DFT results

GFN1-xTB (tight binding) run on Cu7Rh in Fm-3m, No. 225, (001)-plane biaxial strain: -2% finished: energy relative to the unstrained cell = 2.136 meV/atom, mean in-plane stress, positive in tension = -1.698 GPa
MACE-MPA-0 (machine-learned potential) run on PtBa2O2F2 in I4/mmm, No. 139 finished: volume = 18 Å³/atom
MACE-MPA-0 (machine-learned potential) run on PdNiPt8La2 in P6/mmm, No. 191 finished: energy of formation = -0.7 eV/atom
DFT-HSE06 run on Cu10RuCo in Pm, No. 6 (remark: doubtful) finished: net moment = 0.2 μB/atom
HSE06@PBE run on yellow HgI2 in Cmc2_1, No. 36 finished: theoretical band gap = 2.8 eV; vs experimental value: band gap = 2.39 eV (β)
HSE06+D3(BJ) run on C3H5NS2 in P-1, No. 2 finished: theoretical smallest direct gap = 3.894 eV
LAK run on WHfSi2C4 in P3m1, No. 156, P3m1 atomic arrangement with 40% mixed pairs finished: density of states within about 0.4 eV of the Fermi level = 0.301 states/eV per atom
DFT (LDA) run on NiO2 in P63mc finished: shear modulus (Hill average) = 55.08 GPa, Young's modulus (Hill average) = 138.9 GPa, elastic constant C11 = 393.4 GPa, elastic constant C12 = 113.9 GPa, elastic constant C13 = 34.46 GPa